MgZnSi₂P₄ [Pc] was studied in an optimally tuned hybrid with spin-orbit coupling, where its computed band gap equals 2.53 eV.